DFT results

β-Si3N4 (P63/m), C on N's site next to C on N's site, charge -1, spin 1/2, on the N site with 3 Si at a mean 1.73 Å and the N site with 3 Si at a mean 1.73 Å, about C3h symmetry, nucleus: Si with 4 N at 1.70 to 1.74 Å, 4.3 Å from the atom with the most spin, mean of 3 alike
functional: PBEsol on HSE06 geometries
remark: this charge is never the stable one; the isotropic part lacks core polarization
isotropic ²⁹Si hyperfine coupling a: 1.90 MHz
axial ²⁹Si hyperfine coupling b (A∥ = a + 2b): 0.14 MHz

alpha-quartz silicon(IV) oxide, germanium incorporated on the silicon sublattice neighboring a native oxygen interstitial (Ge(Si)–O(i)), charge +1, spin 1/2, about C1 symmetry, nucleus: Si with 4 O at 1.60 to 1.63 Å, 4.71 Å from the atom with the most spin
functional: HSE06
remark: the isotropic part lacks core polarization
isotropic ²⁹Si hyperfine coupling a: -0.42 MHz
axial ²⁹Si hyperfine coupling b (A∥ = a + 2b): -0.29 MHz

elemental silicon-I, tin-vacancy complex (Sn(Si)–Va(Si)), charge 0, spin 1, about D3d symmetry, nucleus: Si with 4 Si at 2.35 to 2.36 Å, 3.89 Å from the atom with the most spin, mean of 12 alike
functional: r2SCAN on HSE06 geometries
remark: the ground state is unsure; the isotropic part lacks core polarization
isotropic ²⁹Si hyperfine coupling a: -4.93 MHz
axial ²⁹Si hyperfine coupling b (A∥ = a + 2b): -1.42 MHz

4H-SiC (P63mc), W on Si's site, 4H polytype, charge +1, spin 1/2, on the quasi-cubic site of Si, about Cs symmetry, nucleus: Si with 4 C at 1.88 to 1.91 Å, 3.17 Å from the atom with the most spin, mean of 2 alike
functional: r2SCAN on HSE06 geometries
remark: the isotropic part lacks core polarization
isotropic ²⁹Si hyperfine coupling a: -19.8 MHz
axial ²⁹Si hyperfine coupling b (A∥ = a + 2b): -1.12 MHz

zinc-blende Si0.5Ge0.5, interstitial hydrogen neighboring interstitial oxygen (H(i)–O(i)), an ordered alloy, charge 0, spin 1/2, about Cs symmetry, nucleus: Si with 4 Ge at 2.38 to 2.40 Å, 2.38 Å from the atom with the most spin
functional: r2SCAN on HSE06 geometries
remark: this charge is never the stable one; the isotropic part lacks core polarization
isotropic ²⁹Si hyperfine coupling a: -30.4 MHz
axial ²⁹Si hyperfine coupling b (A∥ = a + 2b): -4.29 MHz

sinoite (disilicon dinitride oxide), germanium incorporated on the silicon sublattice (Ge(Si)), charge -1, spin 1/2, about C1 symmetry, nucleus: Si with 1 O at 1.64 Å and 3 N at 1.67 to 1.73 Å, 3.01 Å from the atom with the most spin
functional: HSE06
remark: this charge is never the stable one; the isotropic part lacks core polarization
isotropic ²⁹Si hyperfine coupling a: 7.11 MHz
axial ²⁹Si hyperfine coupling b (A∥ = a + 2b): -1.14 MHz